Computed values

amorphous SiO2 with 4.1×10¹⁴ OH/cm², trimethylindium adsorbed on a full inhibitor layer of (dimethylamino)trimethylsilane (bound by SiMe3(NMe2) + H* → SiC3H9* + C2H7N; 2.8 per nm²), less one molecule per cell,, 10 Pa gas pressure, 1.45 nm² cell | transition-state theory on rev-vdW-DF2//r2SCAN+rVV10 (remark: not checked against measurements; one patch of a glass that a learned potential made; the slab has a lower form; with estimated vibrations) | log₁₀ of the equilibrium fractional surface coverage of the undissociated molecule at 250 °C, reactions excluded: -10.0
bare ruthenium(0001), H2O adsorbed on a full inhibitor layer of methoxytrimethylsilane (bound by SiMe3(OMe) → SiC4H11O* + ½ H2; 2.5 per nm²), 10 Pa gas pressure, 1.57 nm² cell | transition-state theory on optB88-vdW//r2SCAN+rVV10 (remark: r2SCAN+rVV10 missed its lab check on layers' densities and losses; includes a rearrangement of the surface; some of the layer's molecules broke further as it was packed) | log₁₀ of the equilibrium fractional surface coverage of the undissociated molecule at 250 °C, reactions excluded: -9.3